First-principles data

InAl4P5 (space group R3m, rhombohedral) by PBEsol -> volume 21.4 Å³ per atom
MgZr2N3Br (space group P4/mmm, tetragonal) by PET-OMAD-S (machine-learned potential) -> volume 14.1 Å³ per atom